{"formula": "MgCd₂Hg₄Te₇", "sg": "P1", "case": "Cd-site In (site 2 of 2), 1 in 4", "xc": "PET-OMat-S (machine-learned potential)", "energy of substitution [eV]": 0.25}